ordered Mg₀.₂₅Cd₀.₂₅Zn₀.₅Se in R3m was studied in DFT (r2SCAN), where its static relative permittivity equals 9.1.
CsCaP in P4/nmm (under an applied pressure of 8 GPa) was studied in DFT (PBEsol) (remark: doubtful), where its static relative permittivity equals 10.6.
When unstrained MgTiO3 (R-3) is measured, the static permittivity is 16 (ceramic, at 1 MHz). LiNbO3-type MgTiO3 in R3c (+2% uniaxial strain along [11-20]) was studied in DFT (r2SCAN), where its static relative permittivity equals 22.6.
Within DFT (PBEsol), Ga5Al3N8 in P3m1 is found to have a static relative permittivity of 9.7.